First-principles data

Rb₂MgAlGe₂ (space group P-4m2, no. 115) | DFT (PBEsol) | modulus of rigidity (G): 13 GPa | E: 30 GPa
EuCo5 (space group Cmcm) | r2SCAN meta-GGA | modulus of rigidity (G): 43 GPa | E: 114 GPa
KAgF2 (space group R-3m) | r2SCAN meta-GGA | modulus of rigidity (G): 9 GPa | E: 27 GPa
Zr₃Ru₂Ag₂ (space group I4/mmm, no. 139) | r2SCAN meta-GGA | modulus of rigidity (G): 51 GPa | E: 137 GPa